Computed values

Si$_3$As$_4$ (Cm, monoclinic), ISPIN = 1 | r2SCAN | density 4.21 g/cm³ | cohesive energy 3.64 eV/atom | states at Fermi level 0.04 per eV per atom
TiFeSr$_3$O$_7$ (I4mm, tetragonal) | r2SCAN | density 5.25 g/cm³ | energy above competing phases 5 meV/atom | cohesive energy 5.79 eV/atom | states at Fermi level 0.07 per eV per atom
CoLaGe (P4/nmm, tetragonal) | r2SCAN | density 7.08 g/cm³ | cohesive energy 4.78 eV/atom | states at Fermi level 0.435 per eV per atom
Sn3Se4 (R-3m) | r2SCAN+rVV10 | density 6.03 g/cm³ | energy above competing phases 39 meV/atom | cohesive energy 3.45 eV/atom | states at Fermi level 0.35 per eV per atom
SnAg$_2$Te$_2$Se (Cmc2$_1$, orthorhombic) | r2SCAN+rVV10 | density 5.97 g/cm³ | energy above competing phases 58 meV/atom | cohesive energy 3.07 eV/atom
CrIn$_8$Cd$_7$Cs$_8$F$_{48}$ (P1, triclinic) | r2SCAN | density 4.81 g/cm³ | energy above competing phases 16 meV/atom | cohesive energy 3.88 eV/atom
BiGdTe$_3$ (R3m, rhombohedral) | r2SCAN | density 6.88 g/cm³ | energy above competing phases 31 meV/atom | cohesive energy 3.56 eV/atom
HfTi3N4 (Pm-3m) | r2SCAN | density 7.76 g/cm³ | energy above competing phases 38 meV/atom | cohesive energy 6.86 eV/atom | states at Fermi level 0.41 per eV per atom